Q: What does r2SCAN+rVV10 give for Zr2WSe7 (space group P-3m1) (remark: the magnetic order is undecided)?
A: The highest magnetic moment on any atom is 0.18 μ_B, the magnetization is 0.02 T, the Fermi-level spin polarization magnitude is 3 % and the energy gain of the FM state over the most stable alternative spin configuration is 0.0 meV per magnetic atom.

Q: What does r2SCAN give for W2InYN6 (space group P21/c) (non-spin-polarized)?
A: The mass per unit volume is 7.44 g cm⁻³ and the cohesive energy per atom is 5.80 eV atom⁻¹.

Q: What does r2SCAN give for WNbSrTe5 (space group P4/nbm)?
A: The E_form is -0.44 eV atom⁻¹.

Q: What does r2SCAN give for Ti3TaFe4Sb4 (space group P-43m)?
A: The magnetic moment is 0.25 μB/atom.

Q: What does G₀W₀@r2SCAN, before the exciton give for SrB4O7 (space group P41212)?
A: The one-shot GW bandgap before subtracting the exciton binding energy is 10.74 eV.

Task: estimate the r2SCAN result for InCu3O3 (space group P2/c).
Answer: E_form -0.93 eV atom⁻¹

Task: estimate the r2SCAN+rVV10 result for VBi2CsO6 (space group Pca21).
Answer: mass per unit volume 6.13 g cm⁻³, energy relative to the most stable decomposition products 41 meV atom⁻¹ and cohesive energy per atom 4.73 eV atom⁻¹

Task: estimate the r2SCAN+rVV10 result for MgCs2Te2 (space group P42/mcm).
Answer: volume per atom 43.8 Å3/atom